First-principles data

RPBE//rev-vdW-DF2 gives the surface step CH2CH(CH)O* + O* → CH2CH(C)O* + OH* on the (321) face of molybdenum an activation barrier from the separately adsorbed reactants of 1.36 eV.
RPBE//rev-vdW-DF2 gives the reaction Ru(EtCp)(dmpd)* + O* → Ru(EtCp)* + CH3C(CH2)CHC(CH3)CH2O* on Ru(0001) (dmpd: 2,4-dimethylpentadienyl) (remark: an adsorbed state has a lower form, perhaps behind a barrier; the path may rise further; a lower path, on which other bonds change too, may exist; only an estimate, as no saddle converged) an activation barrier from the separately adsorbed reactants of 1.51 eV.
optB88-vdW//rev-vdW-DF2 gives the surface step WF6* + B* → WF5* + BF* on the (110) face of tungsten (remark: the same calculation in rev-vdW-DF2 missed its lab check; an adsorbed state has a lower form, perhaps behind a barrier; DFT didn't follow the whole path) an activation barrier from the separately adsorbed reactants of 0.59 eV.
rev-vdW-DF2 gives the surface step Ir(CH2CHCH2)3* + O* → Ir(CH2CHCH2)2(CH2CHCH)* + OH* on the (211) face of iridium (remark: this method missed its lab check) an activation barrier from the separately adsorbed reactants of 1.91 eV.
rev-vdW-DF2 predicts that the reaction Rh(EtCp)(chd)* + O* → Rh(cyclo[C(CHCH3)CHCHCHCH])(chd)* + OH* on Rh(211) (chd: 1,3-cyclohexadiene) (remark: this method missed its lab check) has an activation barrier from the separately adsorbed reactants of 2.56 eV.
RPBE//rev-vdW-DF2 predicts that the reaction Ni(acac)* + H* → Ni* + Hacac* on Ni(111) (Hacac: acetylacetone (enol), acac: acetylacetonate) (remark: the saddle is only one stage's, and another may be higher; DFT didn't follow the whole path) has an activation barrier from the separately adsorbed reactants of 2.15 eV.
rev-vdW-DF2 gives the reaction Ni(EtCp)* + H* → Ni* + EtCpH* on Al/Ni-terminated NiAl(110) (EtCpH: 1-ethylcyclopentadiene) (remark: this method missed its lab check; only an estimate, as no saddle converged) an activation barrier from the separately adsorbed reactants of 2.07 eV.